Crystal & Space group & System & Functional & Result \\
\hline
Al2NiSr(11-20) surface & R3m & 4.2 Å film & DFT-PBEsol & work function φ 3.7 eV \\
mcbirneyite (V2Cu3O8) & - & Ag on the Cu site (5-fold site), 1 in 6 & DFT (r2SCAN) & net spin magnetic moment per cell 4 Bohr magnetons; maximum spin magnetic moment on a single atom 0.681 Bohr magnetons \\
Sn2Pb2SeTe3(100) surface & C2/m & 7.3 Å film & PET-MAD-S 1.6 (machine-learned potential) & specific surface energy 0.6 J/m^2 \\
Ti3MoC4 & C2/m & (010) surface, 6.1 Å film & hybrid DFT (HSE06) & theoretical bandgap 0.0 eV \\